crystal	space group	system	functional	density of states within about 0.4 eV of the Fermi level [states/eV per atom]
Mg5Y6Bi	Immm	neutral vacant magnesium site (site 2 of 3), supercell of 24 atoms	HSE03	0.818